When the reaction O-H* + O-AlEt2* → (O)2AlEt* + C2H6 (later ligand exchange; following O-H* + AlEt3 → O-AlEt2* + C2H6; the grafted Al is bonded to one O and one OH of the surface) on hydroxylated α-Al₂O₃(0001) surface (15.3 bridging OH nm⁻²) (1.37 nm² surface cell) is calculated with r2SCAN+rVV10, the length of the new Al-O bond in the product is 1.75 Å.
We ran r2SCAN+rVV10 on the reaction O-H* + AlMe2(OiPr) → O-AlMe2* + iPrOH (AlMe2(OiPr) = isopropoxodimethylaluminium) on methylated amorphous SiO2 (a model of SiOCH), with 2.8 Si-CH3 and 1.4 OH per nm² (1.45 nm² cell) (remark: one patch of a glass that a learned potential made; the slab may have a lower form) and found that its length of the new Al-O bond in the product is 1.71 Å.
We ran r2SCAN+rVV10 on the reaction O-H* + AlMe3 → O-AlMe2* + CH4 (AlMe3 = trimethylaluminium) on amorphous HfO₂ with 6.7 OH/nm² (1.19 nm² supercell) (remark: one patch of a glass that a learned potential made) and found that its length of the new Al-O bond in the product is 1.82 Å.
When the reaction O-H* + AlEt3 → O-AlEt2* + C2H6 (first ligand exchange) on hydroxylated monoclinic ZrO2(001), with 7.5 bridging OH per nm² (1.07 nm² cell) is calculated with r2SCAN+rVV10, the length of the new Al-O bond in the product is 1.82 Å.